Simulation summary

Within HSE06-D3//r²SCAN+rVV10, Si2H6 at the OH-terminated 4H-SiC(0001) surface, one OH per topmost Si (coverage 1.02 × 10¹⁴ cm⁻², molecular state) (remark: not checked against measurements; an idealized termination) is found to have an adsorption energy (negative if bound) of -0.35 eV.

Within RPBE, diffusion of the Si self-interstitial along the coincidence interface of B20 CoSi(001) with Ti-terminated TiN(111) (commensurate 6:15 interface supercell, rotated 0°, TiN strained 1.5%/-2.4%) (remark: the same calculation in r2SCAN missed its lab check; an idealized interface; not relaxed in its magnetic state; the defect's lowest form includes an antisite, and might come apart; the interface was relaxed in a higher electronic state) is found to have a segregation energy from the same defect in bulk CoSi (negative if bound) of -4.30 eV.

An O atom (bonded to 2 In and 1 Ga; 2.93 Å from the defect) at an O vacancy (charge 0; the missing O was bonded to 2 Ga and 1 Zn; nearest metals Zn at 1.4 Å, Ga at 1.7 Å, Ga at 2.8 Å, Ga at 3.6 Å and In at 3.7 Å) in low-density a-InGaZnO4 (ρ = 5.24 g/cm³) was studied in r²SCAN (remark: not checked against measurements; a learned potential made the glass; with the core hole its sign may differ), where its initial-state O 1s binding-energy shift (relative to its element's mean in the defect-free film) equals -0.17 eV and its initial-state O 1s binding-energy shift (relative to the same atom without the defect) equals 0.00 eV.

Within PBEsol ΔSCF on r²SCAN+rVV10 geometries, an F atom (in F3Si; bonded to Si; one of 3 alike) of reacted SiF4 (split into F3Si (on Si) and F (on Si)) on bare Si(100), with buckled dimers (p(2×2)) (coverage 0.85 per nm²) (remark: not checked against measurements; other products may be lower) is found to have a core-level F 1s binding-energy shift (relative to F bonded to Si in gaseous SiF4) of -2.88 eV.

Within HSE06 on r²SCAN geometries, a Ga atom (neighbours O at 1.85, 1.94, 1.97, 1.99 and 2.04 Å; nearest metal Ga at 2.84 Å; 4.25 Å from the defect) at an O vacancy holding one H (charge 0; as H on metal; the missing O was bonded to 3 In and 1 Ga; nearest metals Zn at 1.7 Å, Ga at 1.8 Å, In at 2.5 Å, Zn at 2.9 Å and Zn at 3.5 Å) in amorphous indium gallium zinc oxide with an atomic ratio of In:Ga:Zn = 3:1:2 (remark: not checked against measurements; a learned potential made the glass; this method's Ga and In couplings were 30 to 70% too small in two measured radicals; the isotropic part lacks core polarization; this form is never the stable one in HSE06) is found to have an isotropic ⁶⁹Ga hyperfine coupling of 45.7 MHz, a principal ⁶⁹Ga hyperfine value (smallest in size) of 43.9 MHz, a principal ⁶⁹Ga hyperfine value (middle in size) of 44.3 MHz and a principal ⁶⁹Ga hyperfine value (largest in size) of 49.0 MHz.

Within r²SCAN, an O atom (bonded to 3 In and 1 Zn; 2.97 Å from the defect) at an O vacancy (charge +2; the missing O was bonded to 3 In and 2 Zn; nearest metals In at 2.0 Å, In at 2.4 Å, Zn at 2.5 Å, Zn at 2.7 Å and In at 2.7 Å) in amorphous In-Zn mixed oxide with a molar In-to-Zn ratio of 1:1 (remark: such values missed their lab check; a learned potential made the glass) is found to have a quadrupole coupling C_Q of ¹⁷O of 2.27 MHz and a field-gradient asymmetry η of 0.25.

Within ωB97M-V//ωB97X-D3(BJ), gaseous SiH2(OMe)2 (name: dimethoxysilane) is found to have a O 2p share of the orbital emptied by vertical ionization of 71 %, a H 1s share of the orbital emptied by vertical ionization of 20 %, a C 2p share of the orbital emptied by vertical ionization of 6 % and a root-mean-square radius of the orbital emptied by vertical ionization of 1.9 Å.

Within RPBE//rev-vdW-DF2, the elementary step BHN(C(CH3)(NCH3))(CH3)* → BN(C(CH3)(NCH3))(CH3)* + H* on the (0001) surface of cobalt (remark: not checked against measurements) is found to have a reaction energy (each species adsorbed separately) of -1.01 eV.

the gas-phase dissociation InH2Me → InH2 + CH3 was studied in B2GP-PLYP-D3(BJ)//ωB97X-D3(BJ) (remark: not checked against measurements), where its bond dissociation energy at 0 K equals 2.68 eV.

Within r²SCAN+rVV10 on rev-vdW-DF2 geometries, an ordered monolayer of the amine C10H6F17N (R-NH2 → RNH2*, R = 1H,1H,2H,2H-perfluorodecyl) on bare (001) surface of the monoclinic polymorph of HfO2 (remark: this kind of calculation missed its lab check; at one density or more, includes a rearrangement of the surface) is found to have a packing density with the lowest energy per molecule (out of 1.9, 2.53 and 3.79) of 2.53 molecules/nm².

The etch step (*O)2SiF2 + CF4(g) → (*O)SiF3 + *OCF3 (CF4 breaking the Si-O back bond) on SiO2 (amorphous, F coverage 4.1 nm⁻²) (Si site with initial bond lengths Si-F 1.56, 1.58 Å and Si-O 1.60, 1.61 Å, breaking the 1.61 Å bond, 1.45 nm² cell) was studied in r²SCAN+rVV10 (remark: one patch of a glass that a learned potential made; one site of one small amorphous model; the surface is metastable, as it has a lower form), where its length of the new Si-F bond in the product equals 1.57 Å and its length of the new O-C bond in the product equals 1.36 Å.

Within harmonic transition-state theory on rev-vdW-DF2, the reaction SiOCH(CH2N(CH3)2)(CH3)* → dmap* + Si* on Ni(111) (dmap: 1-dimethylamino-2-propoxide) (remark: this method missed its lab check on barriers) is found to have a log10 of the forward rate constant in s⁻¹ (200 °C) of 1.5, a log10 of the forward rate constant in s⁻¹ (300 °C) of 3.5, a log10 of the forward rate constant in s⁻¹ (400 °C) of 4.9 and a log10 of the backward rate constant in s⁻¹ (300 °C, per site at unit coverages) of 7.4.

Within ωB97M-V/C-PCM//B3LYP-D4, the formation of CH3COOH and GeH2(OH)(SiH3) from CH3C(O)OOH and SiH3(GeH3) in aqueous solution (undissociated solutes at 1 mol L⁻¹ in pure water, no explicit solvent molecules) (remark: checked against only a few measurements) is found to have a Gibbs energy of reaction at 25 °C of -346.0 kJ/mol.

Within PBEsol on HSE06 geometries, the model's 3 Si atoms bonded to three O and one Ge in the Si0.5Ge0.5 in a stack of relaxed Si0.5Ge0.5(001) capped with SiO2 (remark: atoms' shifts narrowly missed their lab check; one small model of the interface; the alloy is an ordered stand-in; the frozen core made Si's shifts 12% too large in test molecules) is found to have a mean initial-state Si 2p binding-energy shift (relative to the mean line inside the Si0.5Ge0.5) of 1.15 eV, a lowest initial-state Si 2p binding-energy shift (relative to the mean line inside the Si0.5Ge0.5) of 0.93 eV and a highest initial-state Si 2p binding-energy shift (relative to the mean line inside the Si0.5Ge0.5) of 1.31 eV.

Within r²SCAN, the (100) facet of cubic NiAl (No. 221) (17.2 Å thick slab, stepped cut, 2.86 × 5.72 Å surface cell, topmost Al atom) (remark: r2SCAN probably overstates the clean faces' magnetism) is found to have a Bader charge of 1.14 e and a shortest Al-Ni distance of 2.411 Å.

sphalerite-type AlN with Dy occupying 16.7% of the cation sublattice (no applied stress, one SQS realization with cell contents Al40Dy8N48) was studied in HSE06 on r²SCAN+rVV10 geometries (remark: this method missed its lab check; 4f levels left out), where its theoretical band gap (counting any defect levels) equals 4.05 eV.

Within ωB97M(2)//PBE0-D3(BJ), gaseous WI2 is found to have an energy of the broken-symmetry triplet relative to the quintet of 55.9 kJ/mol.

MoO2Cl2* on Si-terminated tetragonal MoSi2(112) with Cl* preadsorbed at 8.1 nm⁻² (lateral cell area: 1.24 nm²) was studied in rev-vdW-DF2 (remark: this method missed its lab check on clean surfaces; the surface itself rearranges; the layer rearranges into a higher form than its reference, and a lower one may exist; it may split as it lands; the layer has a lower arrangement that the search missed; may include a further rebuilding of the surface), where its adsorption energy (negative if bound) equals -1.05 eV.

Within B2GP-PLYP-D3(BJ)//ωB97X-D3(BJ), the gas-phase dissociative ionization e⁻ + GaCl2(OSiMe3) → GaCl2 + OSiMe3⁺ (rearranged) + 2 e⁻ (remark: not checked against measurements) is found to have a thermochemical threshold energy at 0 K of 10.48 eV.

Within PBE0-D3(BJ)//ωB97X-D3(BJ), the gas-phase dissociative ionization e⁻ + AsH2(OMe) → AsH2⁺ + OCH3 + 2 e⁻ (remark: not checked against measurements) is found to have a thermochemical threshold energy at 0 K of 12.15 eV.

Within optB88-vdW//rev-vdW-DF2, cyclo[CH2CH2CH2CH2CH2CH] adsorbed on Ir(111) (remark: the same calculation in rev-vdW-DF2 missed its lab check) is found to have a formation energy (against CH4(g) and H2(g)) of 3.47 eV.

An O atom (bonded to 4 In; 2.77 Å from the defect) at an O vacancy holding one H (charge +1; as H on metal; the missing O was bonded to 2 In and 2 Zn; nearest metals Zn at 1.8 Å, In at 2.1 Å, In at 2.3 Å, Zn at 2.5 Å and In at 3.1 Å) in amorphous indium gallium zinc oxide with an atomic ratio of In:Ga:Zn = 1:1:2 was studied in r²SCAN (remark: not checked against measurements; a learned potential made the glass; without the cell's charged background, about 0.2 eV higher per unit of positive charge; with the core hole its sign may differ), where its initial-state O 1s binding-energy shift (relative to its element's mean in the defect-free film) equals 0.01 eV and its initial-state O 1s binding-energy shift (relative to the same atom without the defect) equals 0.33 eV.

Within scalar-relativistic LDA, the argon–strontium neutral-atom pair in isolation (lowest state found, referenced to the free atoms) (remark: not checked against measurements) is found to have an interaction energy (0.25 Å apart) of 7522.3 eV, an interaction energy (0.3 Å apart) of 4919.3 eV, an interaction energy (0.35 Å apart) of 3413.9 eV, an interaction energy (0.4 Å apart) of 2458.5 eV, an interaction energy (0.45 Å apart) of 1754.4 eV and an interaction energy (0.5 Å apart) of 1276.9 eV.

zirconium vacancy in amorphous Cu50Zr50 (mean value over the sites sampled) was studied in r²SCAN (remark: not checked against measurements; a learned potential made the glass; only 1 site gave a value; sites were chosen for an easy hop of the host's atom), where its formation energy (against bulk Zr) equals 2.32 eV.

Within HSE06 ΔSCF on r²SCAN geometries, a hydroxyl's O at interstitial H (charge -1; with two electrons trapped on metals) in amorphous indium gallium zinc oxide with an atomic ratio of In:Ga:Zn = 2:1:1 (remark: a learned potential made the glass; most sites may ionize in a larger cell; some sites aren't minima in HSE06; most sites include a lasting rearrangement of the glass; most sites are probably less stable than at charge +1) is found to have a scatter (1σ) of the core-level O 1s binding-energy shift (over 27 sites) of 0.60 eV.

A Si atom (bonded to 3 O at 1.61 to 1.64 Å and 1 C at 1.90 Å; 2.4 Å from the defect's centre; 1.2 Å into the amorphous SiO2 from the interface at the C face (000-1) of 4H-SiC) at interstitial C (charge -1; spin moment 1 μB; 1.8 Å into the amorphous SiO2 from the interface at the C face (000-1) of 4H-SiC) in a stack of SiO2 on the polar faces of 4H-SiC was studied in PBEsol ΔSCF on HSE06 geometries (remark: atoms' shifts narrowly missed their lab check; one small model of the interface; the frozen core made Si's shifts 12% too large in test molecules), where its initial-state part of the Si 2p shift (relative to the same atom without the defect) equals -0.97 eV and its final-state (screening) part of the Si 2p shift (relative to the same atom without the defect) equals -0.11 eV.

Within rev-vdW-DF2//r²SCAN+rVV10, the reaction FC6H4NH2 → C6H5FN* + H* (by N-H scission) on amorphous Al2O3 surface bearing 7.2 OH groups per nm² (slab cell with a surface area of 1.11 nm²) (remark: not checked against measurements; one patch of a glass that a learned potential made; the slab has a lower form) is found to have a reaction energy (from the separated reactants to the adsorbed products) of -0.42 eV.

Within r²SCAN+rVV10, the reaction O-H* + Mo(MeCp)(CO)2(NO) → O-Mo(CO)2(NO)* + MeCpH (Mo(MeCp)(CO)2(NO) = dicarbonyl(methylcyclopentadienyl)(nitrosyl)molybdenum) on β-Si3N4(0001) slab carrying 6.0 OH and 6.0 NH surface groups per nm² (slab cell with a surface area of 1.50 nm²) (remark: an unconfirmed saddle; the slab has a lower form) is found to have a lower bound on the transition state's imaginary frequency of 1095 cm-1 and a zero-point correction to the transition-state energy (relative to the separated reactants) of -0.12 eV.

the fcc Cu(111) / bcc Mo(110) junction (listed from the bottom up, matched at 11:9 surface cells, strained by up to 1%, each crystal's close-packed rows turned from the last one's by 5°) was studied in r²SCAN (remark: this method missed its lab check; an idealized interface), where its work of adhesion (between the lower Cu and the upper Mo) equals 3.60 J/m².

Within rev-vdW-DF2, CH3C(O)O/Ru(0001) is found to have a shortest bond from adsorbate O to surface Ru of 2.09 Å, a longest C-H bond length within the adsorbate of 1.10 Å, a C-C bond length within the adsorbate of 1.50 Å and a C-O bond length within the adsorbate of 1.27 Å.

Within r²SCAN, an O atom (bonded to 4 In; 2.89 Å from the defect) at interstitial H (charge -1; as a hydroxyl; nearest metals In at 2.6 Å, Ga at 2.7 Å, In at 2.7 Å, In at 2.7 Å and In at 2.8 Å) in amorphous indium gallium zinc oxide with an atomic ratio of In:Ga:Zn = 10:1:1 (remark: not checked against measurements; a learned potential made the glass; it may ionize in a larger cell; metals trap two of the electrons, and in HSE06 such forms are almost never as stable as charge +1; without the cell's charged background, about 0.2 eV higher per unit of positive charge; with the core hole its sign may differ) is found to have an initial-state O 1s binding-energy shift (relative to its element's mean in the defect-free film) of 0.41 eV and an initial-state O 1s binding-energy shift (relative to the same atom without the defect) of -0.06 eV.

Within PBE0-D3(BJ)//ωB97X-D3(BJ), gas-phase ion-pair production with cation rearrangement (e⁻ + CoH2Cl → CoHCl⁺ + H⁻ + e⁻) (remark: not checked against measurements; a ground state's spin is unsure; a species has a lower, rearranged form) is found to have a thermochemical threshold energy at 0 K of 8.47 eV.